Simulation summary

DFT (PBEsol) run on tetragonal Mn-Co-Al compound MnCo₃Al₄(110) slab (space group #123), slab thickness = 10.0 Å finished: mean nearest-neighbour (NN) spacing = 2.421 angstrom, vertical distance between the film's topmost and bottommost nuclei = 8.226 angstrom, minimum interatomic distance = 2.366 angstrom
DFT (r2SCAN) run on rhombohedral Y-Ru-Cu-Zn compound Y₄RuCu₂Zn(112̄0) slab (space group #166), slab thickness = 4.9 Å finished: mean nearest-neighbour (NN) spacing = 2.719 angstrom, vertical distance between the film's topmost and bottommost nuclei = 2.757 angstrom, minimum interatomic distance = 2.678 angstrom
hybrid DFT (HSE06) run on rhombohedral francium ruthenium fluoride (FrRuF₆) (space group #166), (112̄0) face, slab thickness = 12.2 Å finished: mean nearest-neighbour (NN) spacing = 2.022 angstrom, vertical distance between the film's topmost and bottommost nuclei = 10.76 angstrom, minimum interatomic distance = 1.841 angstrom
DFT (r2SCAN) run on NiV2Se4 (space group C2/m), (010) surface, 5.0 Å film finished: mean nearest-neighbour (NN) spacing = 2.364 angstrom, vertical distance between the film's topmost and bottommost nuclei = 4.062 angstrom, minimum interatomic distance = 2.254 angstrom
DFT (PBEsol) run on titanium tantalum germanide (TiTa₂Ge₆), (001) film, ~14 Å slab cut parallel to {0001} of the hexagonal parent structure, with Nb occupying the outermost Ta sites finished: mean nearest-neighbour (NN) spacing = 2.630 angstrom, out-of-plane distance between the outermost atoms = 11.45 angstrom, distance from a substituted site to the nearest host atom in the film = 2.575 angstrom
DFT (r2SCAN) run on rhombohedral scandium bismuth selenide (Sc₂BiSe) (space group #166), (101̄0) face, slab thickness = 5.7 Å finished: mean nearest-neighbour (NN) spacing = 2.734 angstrom, vertical distance between the film's topmost and bottommost nuclei = 5.996 angstrom, minimum interatomic distance = 2.509 angstrom
DFT (r2SCAN) run on Zr2PtGe (space group P21/m), (100) surface, 10.2 Å film finished: mean nearest-neighbour (NN) spacing = 2.665 angstrom, vertical distance between the film's topmost and bottommost nuclei = 8.786 angstrom, minimum interatomic distance = 2.563 angstrom
DFT (r2SCAN) run on orthorhombic Zr-Ga compound Zr₃Ga₅(100) slab (space group #63), slab thickness = 8.8 Å finished: mean nearest-neighbour (NN) spacing = 2.676 angstrom, vertical distance between the film's topmost and bottommost nuclei = 8.371 angstrom, minimum interatomic distance = 2.621 angstrom
hybrid DFT (HSE06) run on rhombohedral potassium calcium bromide (KCaBr₃) (space group #148), (112̄0) face, slab thickness = 7.6 Å finished: mean nearest-neighbour (NN) spacing = 2.913 angstrom, vertical distance between the film's topmost and bottommost nuclei = 6.684 angstrom, minimum interatomic distance = 2.788 angstrom
rVV10 run on orthorhombic BrDyS (space group #59), sheet, layer count 1 finished: mean nearest-neighbour (NN) spacing = 2.772 angstrom, out-of-plane distance between the outermost atoms = 6.302 angstrom, cell length a = 4.068 angstrom, length of lattice vector b = 5.394 angstrom
hybrid DFT (HSE06) run on TlGeSbBr6 (space group P312), (11-20) surface, 7.1 Å film finished: mean nearest-neighbour (NN) spacing = 2.641 angstrom, vertical distance between the film's topmost and bottommost nuclei = 6.234 angstrom, minimum interatomic distance = 2.467 angstrom
DFT (PBEsol) run on AsB, (110) film, t ≈ 12 Å, outermost As atoms replaced with P finished: mean nearest-neighbour (NN) spacing = 2.016 angstrom, out-of-plane distance between the outermost atoms = 10.09 angstrom, distance from a substituted site to the nearest host atom in the film = 1.959 angstrom